## (100)-oriented ZnMg2N2 surface [#139], 7.8 Å film
PBEsol results
remark: doubtful
electron work function: 3.86 eV

## Sc4CP2 [Pbam], (010) surface, 10.3 Å film
r2SCAN+D3(BJ) results
electron work function: 2.77 eV

## (11-20)-oriented GaPtSr surface [#187], 8.6 Å film
PBEsol results
electron work function: 3.41 eV

## (001)-oriented TcCaF6 surface [#225], 8.3 Å film
r²SCAN results
electron work function: 5.63 eV

## (11-20)-oriented AgCeGe surface [#186], 4.5 Å film
PBEsol results
electron work function: 3.70 eV

## OsKOCl4, atomically thin sheet
mBEEF results
electron work function: 7.16 eV

## NiAu2Sn4 [C2/m], (001) surface, 11.5 Å film
HSE06 results
electron work function: 4.57 eV

## (100)-oriented Co2BaB2 surface [#139], 12.6 Å film
PBEsol results
electron work function: 3.56 eV